Calculated properties

NH₄AgAl₂(NH₃)F₈ in P1 / DFT (r2SCAN) / computed bandgap energy 3.86 eV
La₄₇HfAl₁₆ in I4/mmm / DFT (r2SCAN) / computed bandgap energy 0.00 eV
CsNaSiAs₂ in C2/m / r2SCAN+rVV10 / computed bandgap energy 1.20 eV
orthorhombic perovskite BaHfS₃ / hybrid DFT (HSE06) / computed bandgap energy 2.03 eV
Cu3Mg5TaN6 in C2 / hybrid DFT (HSE06) / computed bandgap energy 2.18 eV
Pd₅AuSn₂ in Pbam / DFT (r2SCAN) / computed bandgap energy 0.00 eV
Sn₅As₆ in P-3m1, NSP calculation / DFT (r2SCAN) / computed bandgap energy 0.00 eV
RbZn₃RhSe₅ in R3m / hybrid DFT (HSE06) / computed bandgap energy 2.07 eV
KTcO3 in Cmmm / DFT (r2SCAN) / computed bandgap energy 0.00 eV
RbWO₃ in Pm-3m / DFT (r2SCAN) / computed bandgap energy 0.00 eV
Bi₂O₃ in P-42₁c / G0W0 with spin-orbit coupling / computed bandgap energy 2.77 eV; vs observed: band gap = 2.58 eV (β, tetragonal)
TiFeGe in Pnma, NSP calculation / DFT (r2SCAN) / computed bandgap energy 0.00 eV